Simulation summary

diffusion of the Ru vacancy along the coincidence interface of RuAl(110) with Ti-terminated TiN(111) (near-coincidence 13:21 cell, rotated through 11.3°, TiN layer under 1.7% and -1.2% in-plane strain) was studied in RPBE (remark: the same calculation in r2SCAN missed its lab check; an idealized interface), where its E_seg relative to the same defect in bulk RuAl (negative = bound) equals -0.32 eV.